Calculated properties

## orthorhombic Ag3Au3Cu (Imm2)
DFT-HSE06 results
remark: doubtful: the cell and its end members may not have kept one structure
energy of mixing from Ag6Cu and Au6Cu in the Immm structure: -41.21 meV/atom